Simulation summary

## surface-fluorinated rutile-type SnO$_{2}$(110) with an areal F density of 9.3 nm⁻², ligand transfer F* + AlCl(CH3)2 → CH3* + AlFCl(CH3), which hands CH3 to a top Sn atom (originally bonded to 5 O and 1 F), in-plane supercell area: 1.29 nm2
RPBE//r²SCAN+rVV10 results
remark: not checked against measurements; other bonds change too; sensitive to the slab's thickness
energy change of reaction, separated reactants to products after desorption: -1.29 eV
energy of the adsorbed product state with respect to the separated reactants: -0.98 eV
desorption energy (E$_{des}$) of the gas-phase product: -0.31 eV

## α-cristobalite SiO$_{2}$(101) surface with 4.9 single silanol groups per nm², band of the rock of CH3 bonded to O (4 modes per cell) at the reacting site after the step O-H* + SiPh(OMe)3 → O-SiPh(OMe)2* + MeOH, slab model with a cell area of 1.6 nm²
DFT-PBEsol results
remark: not checked against measurements; the product may have lower forms
IR band intensity per simulation cell (electric field along the surface normal): 34 km/mol

## gaseous P(OMe)3, name: trimethoxyphosphine
ωB97X-D3(BJ) results
q$_{Hirshfeld}$(P): 0.28 e
lowest Hirshfeld charge on a single methoxo ligand: -0.10 e
max. Hirshfeld charge per OMe ligand: -0.09 e

## rutile TiO$_{2}$, lead at the titanium position
DFT (r2SCAN) results
nearest-neighbour Pb–O distance, charge state 0: 2.10 Å
off-centre displacement of the Pb atom at charge 0: 0.00 Å
nearest-neighbour Pb–O distance, charge state -2: 2.22 Å
off-centre displacement of the Pb atom at charge -2: 0.01 Å

## ferroelectric o-phase (Pca21) Hf$_{0.5}$Zr$_{0.5}$O$_{2}$ (001) layer between two grounded W (110) contacts, 8 cation layers thick, ordered alloy, bcc W strained to match the film, abrupt single-domain model, polarization referenced to cubic fluorite, top interface with all outermost cations replaced by Y and 1/2 O removed per outermost cation, polarization pointing away from that interface
r²SCAN+rVV10 results
remark: not checked against measurements
zero-field surface-normal polarization of the local structure at mid-thickness (cubic fluorite taken as P = 0): 50.0 μC cm⁻²
D (mid-film): 48.3 μC cm⁻²
out-of-plane strain ε$_{33}$ at the film's midplane (reference: bulk at the same in-plane lattice): 0.1 %
mean out-of-plane polar shift between the cation and anion sublattices in the bulk: 0.29 Å

## the reaction SiCH3* → CH3* + Si* on Cu(111)
RPBE//rev-vdW-DF2 results
activation energy from the adsorbed reactant: 1.78 eV

## amorphous InGaZnO$_{4}$ (a-InGaZnO$_{4}$), O atom (neighbours Ga at 1.86 Å (which has 4 O), In at 2.15 Å (6 O), In at 2.16 Å (5 O); 2.57 Å from the defect) at interstitial H (charge -1; as H on metal; nearest metals Zn at 1.7 Å, Ga at 1.7 Å, Ga at 3.1 Å, In at 3.4 Å and In at 3.4 Å)
DFT (r2SCAN) results
remark: such values missed their lab check; a learned potential made the glass; usually not the lowest form at this charge; includes a lasting rearrangement of the glass
¹⁷O C_Q: 3.80 MHz
η$_{Q}$: 0.45

## [CoF$_{4}$(H$_{2}$O)$_{2}$]⁻(aq), six-coordinate octahedral, total spin 0
B3LYP-D4/C-PCM with no outer waters results
highest harmonic vibrational frequency: 3778 cm⁻¹

## P_S + V_S (same atomic plane) in a free-standing 2H-MoS$_{2}$ ML
hybrid DFT (HSE06) results
remark: such values missed their lab check
donor level (+/0) above E$_{v}$: -0.17 eV
donor level (+/0) below E$_{c}$: 2.39 eV
CTL (+1/0) w.r.t. vacuum: -6.54 eV
acceptor level (0/-) above E$_{v}$: 0.83 eV
acceptor level (0/-) below E$_{c}$: 1.39 eV
CTL (0/-1) w.r.t. vacuum: -5.55 eV

## freestanding HfO$_{2}$ membrane with (001) faces and 6 cation layers, derived from the monoclinic P21/c polymorph, 2 HF(ads) per side per cell, cell area 26 Å²
r²SCAN+rVV10 results
remark: not checked against measurements; sensitive to the arrangement of H
magnitude of the vacuum potential step across the slab: 0.58 eV
ionization energy shift with respect to the bare film (referenced to the bulk band edge, average of both faces): -0.14 eV

## CHC* → C2* + H* on the Al-terminated θ-CuAl$_{2}$(001) surface
optB88-vdW//rev-vdW-DF2 results
remark: the same calculation in rev-vdW-DF2 missed its lab check; the surface itself rearranges
activation energy from the adsorbed reactant: 0.78 eV

## C2H4 adsorbed on Al/Ni-terminated NiAl(110) precovered with 6.4 Al(CH3) per nm², 0.94 nm² cell
rev-vdW-DF2 results
total net Bader charge summed over the adsorbate atoms: 0.00 e
work function change upon adsorption, ΔΦ: -0.01 eV
top harmonic vibrational frequency of the adsorbed species: 3136 cm⁻¹

## amorphous In-Ga mixed oxide with a molar In-to-Ga ratio of 2:1, Ga atom (bonded to 5 O; 3.30 Å from the defect) at an O vacancy (charge 0; the missing O was bonded to 2 In and 1 Ga; nearest metals In at 1.7 Å, In at 1.7 Å, Ga at 2.6 Å, Ga at 3.1 Å and Ga at 3.3 Å)
DFT (r2SCAN) results
remark: not checked against measurements; a learned potential made the glass; it may ionize in a larger cell; with the core hole its sign may differ
initial-state Ga 1s core-level binding energy shift relative to the Ga average in the defect-free film: -0.08 eV
initial-state Ga 1s core-level binding energy shift relative to the same atom in the defect-free structure: -0.07 eV

## ZrO2 [P42/nmc], Ru on Zr's site
DD-RSH-CAM results
remark: less sure for a partly filled d or f shell
transition level (4+/+) above E$_{v}$: 1.93 eV
transition level (4+/+) below E$_{c}$: 4.74 eV
donor level (+/0) above E$_{v}$: 2.82 eV
donor level (+/0) below E$_{c}$: 3.85 eV
acceptor level (0/-) above E$_{v}$: 3.58 eV
acceptor level (0/-) below E$_{c}$: 3.08 eV

## isolated neutral Zr–Sb atom pair, lowest-lying state found, measured from the free-atom dissociation limit
scalar-relativistic Hartree-Fock results
remark: not checked against measurements
interatomic potential at 2.4 Å: 0.508 eV

## bare Ni(111), ordered monolayer of the thiol C2H6S (R-SH → RS* + ½ H2, R = ethyl)
optB88-vdW on rev-vdW-DF2 geometries results
remark: not checked against measurements; a small difference, which magnifies errors
incremental reaction energy per added molecule (3.85 → 4.81 nm⁻², negative if exothermic): -1.7 eV
incremental reaction energy per added molecule (4.81 → 5.50 nm⁻², negative if exothermic): -1.9 eV

## antipolar orthorhombic (Pbca) Hf0.5Zr0.5O2 with Ce on 6.25% of the cation sites, clamped to the polar phase's (111) plane at +1% biaxial strain, in its own lowest orientation, one quasi-random Hf15Zr15Ce2O64 cell
r²SCAN+rVV10 results
remark: not checked against measurements
calculated band-gap energy (counting any defect levels): 2.4 eV

## gaseous ZnMeI, name: iodo(methyl)zinc
ωB97X-D3(BJ) results
Zn–C interatomic distance: 1.934 Å
Zn–I interatomic distance: 2.416 Å
θ(C–Zn–I): 180 deg

## L21 ScNi$_{2}$Ga
DFT (r2SCAN) results
remark: not checked against measurements
(ħω_p)²: 29.0 eV²

## gas-phase dissociative ionization e⁻ + ZnMe(GeH3) → Zn(GeH3)⁺ + CH3 + 2 e⁻
r²SCAN-D4//ωB97X-D3(BJ) results
remark: not checked against measurements
thermochemical threshold at 0 K: 9.83 eV

## polar Pca2₁ ZrO$_{2}$ containing Cr on 6.25% of cation sites together with compensating O-site vacancies on 1.56% of O sites, 0 GPa, Zr$_{30}$Cr$_{2}$O$_{63}$ quasirandom supercell, single configuration
r²SCAN+rVV10 results
average Born effective charge of Cr: 3.43 e
average Born effective charge of Zr: 5.36 e
average Born effective charge of O: -2.66 e

## pristine Mo(110), N atom (bonded to O, and to 3 Mo of the surface) of intact adsorbed NO, at a coverage of 0.89/nm²
PBEsol ΔSCF on r²SCAN+rVV10 geometries results
N 1s core-level binding energy (CLBE, Fermi-level reference, aligned to one measured peak): 398.34 eV

## Y–O cleavage reaction Y(OH)$_{2}$(H$_{2}$O)–OSi(OH)$_{3}$ + H$_{2}$O$_{2}$ in water (yttrium silicate cluster model, O–O bond unbroken), plus 3 explicit H2O, etchant conc. 1 M, route beginning with attachment of the incoming group to the metal
ωB97M-V/SMD//B3LYP-D4 results
remark: this method missed its lab check; the metal has fewer neighbors than in many solids, so may react far more easily than its film; the metal may hold too few waters; ωB97M-V's barriers on metals are below measured ones; forms with a further bridge, which can be much lower, were left out
Gibbs free energy barrier at 25 °C (largest rise from the reactants or any preceding minimum, including off-path minima): 52.5 kJ mol⁻¹
log10 of the Eyring rate constant per bond (s⁻¹) at 25 °C and 1 M etchant: 3.6

## GaN(10-10), with one F on each top Ga and one H on each top N, etch step *GaF + *N + HF(g) + H2O(g) → *GaF-F + *N-H + H2O(g) (HF splitting its H-F bond over GaF and N, with H2O as the proton's relay), in-plane supercell area: 0.99 nm2
transition-state theory on ωB97M-V//r²SCAN+rVV10 results
remark: not checked against measurements
log10 of the surface reaction rate constant in s⁻¹ at 25 °C, from the adsorbed state: -28.2
log10 of the surface reaction rate constant in s⁻¹ at 250 °C, from the adsorbed state: -11.4
log10 of the surface reaction rate constant in s⁻¹ at 600 °C, from the adsorbed state: -2.5